HSE06 predicts that a germanium vacancy (V_Ge) near the interface of SiO2 with (110)-oriented Si0.75Ge0.25 biaxially strained to match silicon (in the Si0.75Ge0.25, 2.9 Å away from interface 1, site bonded to 1 germanium and 3 silicon atoms) (remark: one site in one model; one charge is only metastable; the defect moves or rebonds away from this site; not converged with the cell's size; this method missed its lab check; includes rebonding) has a defect transition level above the valence band of Si0.75Ge0.25 for charge -3 → -2, without lattice relaxation after the transition of 1.08 eV and a mass-weighted atomic displacement on charge capture or emission, ΔQ (-2/-3) of 8.7 amu^½ Å. HISS predicts that the Pt(Si)-B(Si) associate in diamond cubic Si in Fd-3m, cubic (spin magnetic moments of 1 and 0 μB in charge states 0 and -1, respectively) (remark: such values missed their lab check) has a Franck–Condon energy E_FC in final charge state 0, from the ground-state geometry of initial charge state -1 of 0.11 eV, a dimensionless Huang–Rhys coupling constant S for the defect relaxing in charge state 0 from its charge -1 geometry of 4.2, an effective phonon frequency ħΩ for charge state 0 in the 0/-1 configuration coordinate diagram of 25 meV, a Franck–Condon energy E_FC in final charge state -1, from the ground-state geometry of initial charge state 0 of 0.11 eV, a dimensionless Huang–Rhys coupling constant S for the defect relaxing in charge state -1 from its charge 0 geometry of 4.2 and an effective phonon frequency ħΩ for charge state -1 in the 0/-1 configuration coordinate diagram of 26 meV. r²SCAN predicts that an O atom (bonded to 4 Zn at 1.98 to 2.05 Å) in amorphous Ga-Zn mixed oxide with a molar Ga-to-Zn ratio of 1:5 (defect-free quenched configuration #6) (remark: such values missed their lab check; a learned potential made the glass) has a ¹⁷O QCC (C_Q) of 1.81 MHz and a quadrupolar asymmetry of 0.89. HISS gives the V(N)-Hf(Si) associate in β-Si3N4 in P6_3/m, hexagonal (3-fold Si-coordinated N site, mean distance 1.74 Å, total magnetic moment 1 μB for q = -2 and 0 μB for q = -3) (remark: such values missed their lab check) a Franck–Condon energy E_FC in final charge state -2, from the ground-state geometry of initial charge state -3 of 1.25 eV, a dimensionless Huang–Rhys coupling constant S for the defect relaxing in charge state -2 from its charge -3 geometry of 22, an effective phonon frequency ħΩ for charge state -2 in the -2/-3 configuration coordinate diagram of 51 meV, a Franck–Condon energy E_FC in final charge state -3, from the ground-state geometry of initial charge state -2 of 0.70 eV, a dimensionless Huang–Rhys coupling constant S for the defect relaxing in charge state -3 from its charge -2 geometry of 16 and an effective phonon frequency ħΩ for charge state -3 in the -2/-3 configuration coordinate diagram of 34 meV. optB88-vdW//rev-vdW-DF2 predicts that the reaction Ru(C2H5)Cp(CO)2* → RuCp(CO)2* + C2H5* on Ru(10-15) precovered with 8.9 CO per nm² (in-plane cell area 1.69 nm²) (remark: the same calculation in rev-vdW-DF2 missed its lab check on clean surfaces' barriers; the barrier may be far too high, as the path may not begin at the reactant's lowest pose; it binds differently on the clean surface) has a ΔE_TS relative to the clean surface (gas-phase reference for both) of 1.10 eV. rev-vdW-DF2//r2SCAN+rVV10 predicts that the etch step *HfF2 + HF(g) → *HfF2-F + H (on 1 O), where F is shared with Hf (HF splitting its H-F bond; once the site has reacted with 2 HF) on bare m-HfO2(001) surface (surface area of 1.06 nm² per cell) (remark: not checked against measurements; the product is barely a minimum; the surface is metastable, as it has a lower form) has a ΔE from the separated reactants to the product of -0.20 eV. LDA gives Cd-doped wurtzite ZnO with Cd on 8.33% of cation sites (film orientation (0001), -3% biaxial strain, Zn44Cd4O48 simulation cell, one quasi-random structure) (remark: the same calculation in r2SCAN+rVV10 missed its lab check; the gap is narrow, which makes responses unsure) an ε_∞,⊥ of 5.47 and an optical dielectric constant along the c-axis of 5.63. r2SCAN+rVV10 gives the reaction O-AlMe(OiPr)* + H2O → O-Al(OH)(OiPr)* + CH4 (co-reactant's ligand exchange; following O-H* + AlMe2(OiPr) → O-AlMe(OiPr)* + CH4; the grafted Al is bonded to two O of the surface) on hydroxylated monoclinic ZrO2(-111), with 4.5 bridging OH per nm² (1.33 nm² cell) a saddle-point distance R(H···C) of the bond formed in the reaction of 1.46 Å, a saddle-point distance R(Al···O) of the bond formed in the reaction of 2.12 Å, a TS bond length of the scissile O-H bond of 1.16 Å, a TS bond length of the scissile Al-C bond of 2.13 Å and a lower limit on ν_i of the TS imaginary mode of 890 cm⁻¹. HSE06-D3(BJ)//r2SCAN+rVV10 predicts that the etch step (*N)(*O)2SiF + HF(g) → (*N)(*O)SiF2 + *OH (HF breaking the Si-O back bond) on a-Si2N2O with coverages of 1.7 nm⁻² for NH2, 3.4 nm⁻² for OH and 3.4 nm⁻² for NH (at the Si initially bonded to F (1.59 Å), O (1.62 Å), O (1.62 Å) and N (1.70 Å), breaking its 1.62 Å bond, 1.18 nm² cell) (remark: not checked against measurements; its edge-sharing tetrahedra may be unusually reactive; one patch of a glass that a learned potential made; one site of one small amorphous model; the surface is metastable, as it has a lower form) has a reaction energy ΔE_r (product relative to isolated reactants) of -0.31 eV. RPBE on r2SCAN geometries predicts that vanadium diffusion by exchange with a vacancy in hexagonal NbSi2 in P6_222, hexagonal (occupying the Nb lattice site, associated with a missing Nb atom) (remark: the same calculation in r2SCAN missed its lab check; an upper bound) has a diffusion activation energy at constant vacancy concentration of 4.62 eV. rev-vdW-DF2 gives the reaction Cu(acac)2(g) + 3/2 O2(g) → Cu(s) + 2 CH3C(O)CHO(g) + 2 CH2CO(g) + H2O(g) (acac: acetylacetonate) (remark: this method missed its lab check, putting depositions too far uphill) an electronic energy of reaction of -1.42 eV, a Gibbs free energy of reaction at 200 °C and 1 bar partial pressure of each gas of -3.95 eV, a Gibbs free energy of reaction at 300 °C and 1 bar partial pressure of each gas of -4.41 eV and a Gibbs free energy of reaction at 400 °C and 1 bar partial pressure of each gas of -4.87 eV. r²SCAN gives hexagonal InP in P6_3mc, hexagonal (B4 structure, fully relaxed (pure) shear in the (0001)[2-1-10] system) a strain along the plane normal under 1.4% shear of 0.0 %, a strain along the plane normal under 3.5% shear of 0.0 %, a strain along the plane normal under 7% shear of 0.0 %, a strain along the plane normal under 10.5% shear of 0.0 %, a strain along the plane normal under 14% shear of 0.0 % and a strain along the plane normal under 17.5% shear of 0.0 %. r2SCAN+rVV10 with HSE06 band edges predicts that Ag on Al's site in GaAlSb2 in P-4m2 (an ordered alloy, with the pure elements as reservoirs) (remark: not checked against measurements) has an E_form (E_F at midgap) of 1.89 eV and a thermodynamically stable charge state at E_F = E_VBM + E_g/2 of -2 e. rev-vdW-DF2 predicts that an ordered monolayer of the amine C8H19N (R-NH2 → RNH2*, R = octyl) on adsorbate-free Pd(111) surface (5.09 molecules/nm², 1 per cell) (remark: this kind of calculation missed its lab check; r2SCAN+rVV10's magnetism here may be an artefact) has a film thickness from the topmost atom of the uncoated substrate to the topmost atom of the monolayer, ignoring hydrogen of 11.0 Å. RPBE//r2SCAN+rVV10 gives the etch step *Ni + *Br → NiBr(g) (the Ni is an adatom, and takes Br from the terrace) on Ni(111) with 1.2 Br/nm² on the terrace (surface area of 0.83 nm² per cell) (remark: not checked against measurements; the open-shell product is less sure) an overall energy barrier, desorption included (largest energy rise from any state to any later state) of 2.57 eV. r²SCAN predicts that a Ga atom (bonded to 4 O; 2.49 Å from the defect) at interstitial H (charge +1; as a hydroxyl; nearest metals Ga at 2.5 Å, Ga at 2.5 Å, Zn at 2.6 Å, In at 2.7 Å and In at 2.7 Å) in amorphous oxide with a metal composition of In:Ga:Zn = 2:1:2 (remark: such values missed their lab check; a learned potential made the glass; includes a lasting rearrangement of the glass; the sign means little, as η is near 1) has a NQCC C_Q for Ga-71 of -9.9 MHz and a quadrupolar asymmetry of 0.99. r²SCAN predicts that an O atom (bonded to 2 In and 1 Zn; 3.92 Å from the defect) at an O vacancy with one H 3.6 Å away (charge -1; as H on metal; the missing O was bonded to 2 In and 1 Zn; the metals nearest to the vacant site are Zn at 1.4 Å, Ga at 1.5 Å, In at 2.4 Å, Zn at 2.9 Å and Zn at 3.5 Å) in InGaZnO4 quenched into the amorphous state at 3 K ps⁻¹ (remark: such values missed their lab check; a learned potential made the glass; metals trap two of the electrons, and in HSE06 such forms are almost never as stable as charge +1) has a ¹⁷O QCC (C_Q) of 4.58 MHz and a quadrupolar asymmetry of 0.28. rev-vdW-DF2 predicts that In at the coincidence interface of Cu(111) with two sheets of graphene (one solute atom per 0.66 nm², matched at 12:13 surface cells, rotated by 16.1°, graphene strained by -1.5% and -1.5%) (remark: not checked against measurements; an idealized interface, with no sites tried inside the graphene) has a lowest segregation energy, referenced to a substitutional site in bulk Cu (negative values favour segregation) of -0.89 eV. HSE06 on r2SCAN geometries predicts that an In atom (bonded to 6 O at 2.10 to 2.28 Å) (the higher in coupling of 2 such) in amorphous In2O3 (defect-free, quenched sample 7) (remark: such values missed their lab check, which had only other elements; a learned potential made the glass) has a QCC C_Q for In-115 of -141 MHz. r²SCAN gives an In atom (bonded to 4 O; to 5 O without the defect; 2.03 Å from the defect) at an O vacancy (charge +2; the missing O was bonded to 3 In; nearest metals In at 2.0 Å, In at 2.5 Å, In at 3.4 Å, In at 3.5 Å and In at 3.7 Å) in amorphous In-Zn mixed oxide with a molar In-to-Zn ratio of 2:1 (remark: not checked against measurements; a learned potential made the glass; without the cell's charged background, about 0.2 eV higher per unit of positive charge; with the core hole its sign may differ) an initial-state ΔBE(In 1s) vs. the In mean in the defect-free film of 0.55 eV and an In 1s binding energy shift in the initial-state approximation, relative to the same atom without the defect of 0.40 eV. HSE06 gives Ru(Si) in 4H-SiC in P6_3mc, hexagonal (4H polytype, charge +1, spin 1/2, on the hexagonal site of Si, about C1 symmetry, nucleus: Si with 4 C at 1.88 to 1.90 Å, 3.12 Å from the atom with the most spin) (remark: sensitive to the k-mesh) a ∫(ρ↑ − ρ↓) dV over the atom's Voronoi cell of 0.014 electrons, a net s-electron spin within the atom's projector augmented-wave sphere of 0.001 electrons, a net p-electron spin within the atom's projector augmented-wave sphere of 0.010 electrons and an integrated d spin density inside the atomic PAW sphere of 0.002 electrons. PBEsol on HSE06 geometries predicts that Li on Mg's site next to N on O's site in MgO in Fm-3m (charge 0, spin 1, about C2v symmetry) has a total lithium spin population of 0.02 electrons, a total magnesium spin population of 0.06 electrons, a total nitrogen spin population of 1.36 electrons and a total oxygen spin population of 0.56 electrons. ωB97X-D3(BJ) gives the reactant complex of the gas-phase ligand exchange TaH2F3 + SiH4 → TaH3F2 + SiH3F (singlet) a distance between the Si and F atoms that become bonded in the reaction of 3.43 Å and a silicon-fluorine bond order from Mayer analysis for the bond that the reaction forms of 0.00. TASK predicts that oxygen vacancy near the a-HfO2/a-SiO2 interface (1.5 Å from interface 1 on the amorphous SiO2 side) (remark: one site in one model; shallow levels aren't counted; the carrier is trapped on other atoms nearby) has a most stable defect charge state with the Fermi energy at the amorphous HfO2 valence-band edge of 2 e and a q at E_F = E_CBM of amorphous HfO2 of -2 e.